{"formula": "ScAlSe3", "sg": "Ama2", "xc": "r2SCAN and r2SCAN+rVV10", "refractive index for light polarized along the a axis": 2.573, "refractive index n_b (E ∥ b)": 2.144, "index of refraction for c-polarized light": 2.563}
{"formula": "Ba2MgSbAs", "sg": "Cmc2_1", "xc": "r2SCAN", "refractive index for light polarized along the a axis": 2.952, "refractive index n_b (E ∥ b)": 2.861, "index of refraction for c-polarized light": 2.896}